Within rev-vdW-DF2, P in place of one N atom 0.8 Å below the N-terminated ε-TaN(10-11) surface (remark: this method missed its lab check on pure metals) is found to have a substitution energy (P taken from gaseous PH3 minus 3/2 H2, N returned to gaseous NH3 minus 3/2 H2) of 0.13 eV and a ΔE_seg (this site minus the equivalent site at 4.8 Å depth) of -3.00 eV.
Within r2SCAN + Boltzmann transport with a constant mean free path, Pt5Al3 in Pbam (r2SCAN structure, axes c < a < b) (remark: this method missed its lab check) is found to have an apparent Hall density at T = 295 K based on the magnitude of the average R_H of 1.11 ×10²² cm⁻³ and a Hall mobility per nanometre of carrier mean free path (T = 295 K) of 2.84 cm² V⁻¹ s⁻¹.
A loss peak (mostly the Si-H stretch of SiH bonded to three Si) in the infrared difference spectrum (after less before, reacting groups only, field normal to the surface, 20 cm-1 line width) of the step Si-H* + SiMe3(NMe2) → Si-SiMe3* + HNMe2 on H-passivated Si(100)-2×1 surface made up of H–Si–Si–H dimers (simulation cell of 1.2 nm²) was studied in r2SCAN+rVV10 (remark: not checked against measurements; this method's intensities are noisy on Si and Ge, and weak ones by twofold or more; the product may have lower forms), where its loss of infrared intensity per cell, expressed as that of a single line of equal height equals 17 km/mol.
Within ωB97X-D3(BJ), gaseous Fe(C2Me2)(CO)3⁻ (doublet, anion of: (2-butyne)tricarbonyliron) is found to have an E_ZPE of 3.007 eV.
the reaction CoCl2* + Si* → CoCl* + SiCl* on Co/Si-terminated CoSi(100) was studied in r2SCAN+rVV10//rev-vdW-DF2 (remark: the same calculation in rev-vdW-DF2 missed its lab check; the saddle is only one stage's, and another may be higher; the barrier may be too low, as DFT didn't follow the whole path; DFT didn't follow the whole path; the slab's lower magnetic state isn't used; the top lies below the separated reactants or products), where its ΔE‡ from the separately adsorbed reactants equals 0.14 eV.
Within HSE06 hybrid DFT, a Zn dopant on a Si site (Zn_Si) in 4H-SiC (4H polytype, charge -1, spin 1/2, on the hexagonal site of Si, about Cs symmetry, nucleus: Si with 4 C at 1.85 to 1.89 Å, 1.85 Å from the atom with the most spin) (remark: the isotropic part lacks core polarization) is found to have an A_iso(²⁹Si) of 23.6 MHz and an axial component b of the ²⁹Si hyperfine tensor (A∥ = a + 2b) of 0.33 MHz.
the gas-phase reaction Nb(OMe)5 → NbH(OMe)4 + HCHO was studied in PBE0-D3(BJ) (remark: not checked against measurements), where its 298 K reaction enthalpy equals 211.8 kJ/mol and its reaction entropy at a temperature of 298 K and a pressure of 1 bar equals 157 J/(mol K).
the gas-phase formation of TiBr3Cl and SiBrCl3 from TiBr4 and SiCl4 via ligand exchange was studied in transition-state theory with Eckart tunneling on PW6B95-D3(BJ)//ωB97X-D3(BJ) (remark: not checked against measurements), where its base-10 logarithm of the limiting high-pressure rate constant k_∞ in cm³ molecule⁻¹ s⁻¹ at 100 °C equals -31.0, its base-10 logarithm of the limiting high-pressure rate constant k_∞ in cm³ molecule⁻¹ s⁻¹ at 200 °C equals -27.5, its base-10 logarithm of the limiting high-pressure rate constant k_∞ in cm³ molecule⁻¹ s⁻¹ at 300 °C equals -25.2 and its base-10 logarithm of the limiting high-pressure rate constant k_∞ in cm³ molecule⁻¹ s⁻¹ at 400 °C equals -23.6.